Ni₅Pt₂Fe₂Mn (P4/mmm, #123), Au replacing Ni (next to 4 Fe, 4 Ni and 4 Pt), 20% Au substitution
functional: DFT-LDA
density of states within about 0.4 eV of the Fermi level: 1.315 states/eV per atom
spin polarisation near the Fermi level: -15.56 %
net spin moment of the cell: 7.833 μB
largest spin moment on one atom: 2.673 μB

ZrFe6P4 (P-6m2), neutral P vacancy (6-fold site), 33-atom cell
functional: MS0
remark: doubtful
density of states within about 0.4 eV of the Fermi level: 0.379 states/eV per atom
spin polarisation near the Fermi level: 4.05 %
net spin moment of the cell: 6.628 μB
largest spin moment on one atom: 1.347 μB

AgPt₇ (Fm3̄m, #225)
functional: WC
density of states within about 0.4 eV of the Fermi level: 1.195 states/eV per atom

PbSn₂NiSr (Imm2, #44)
functional: OFR2
density of states within about 0.4 eV of the Fermi level: 0.385 states/eV per atom

Mo₃Nb₂Ta (Pmma, #51), neutral antisite Ta on the Nb sublattice (next to 4 Mo and 4 Nb), 24 atoms/cell
functional: DFT (PBEsol)
density of states within about 0.4 eV of the Fermi level: 0.722 states/eV per atom

BiGa₂Au₉ (P6/mmm, #191)
functional: DFT (PBEsol)
density of states within about 0.4 eV of the Fermi level: 0.296 states/eV per atom

Mo₃TiZr₂N₆ (P312, #149)
functional: r2SCAN meta-GGA
density of states within about 0.4 eV of the Fermi level: 0.337 states/eV per atom

Sn₆CGe₅ (P1, #1), In replacing Sn (site 6 of 6), 1-in-12 replacement
functional: DFT-LDA
density of states within about 0.4 eV of the Fermi level: 0.179 states/eV per atom

Nb₅Ta₂ (I4/mmm, #139), neutral Ta-site vacancy, 35 atoms/cell
functional: r2SCAN meta-GGA
density of states within about 0.4 eV of the Fermi level: 1.295 states/eV per atom

Ru3NiAl6 (Amm2), neutral Ru vacancy (next to 9 Al, 4 Ni and 1 Ru), 30-atom cell
functional: HSE06 hybrid DFT
density of states within about 0.4 eV of the Fermi level: 0.206 states/eV per atom

Al₃Pd₅ (P6₃/mcm, #193)
functional: r2SCAN meta-GGA
remark: doubtful: the average over energy may be far from the value at the Fermi level itself, and can even change the other way
density of states within about 0.4 eV of the Fermi level: 0.318 states/eV per atom

NbTiSc₂Ge₂ (P4̄m2, #115), Ta replacing Sc, 1-in-8 replacement
functional: DFT (PBEsol)
density of states within about 0.4 eV of the Fermi level: 0.742 states/eV per atom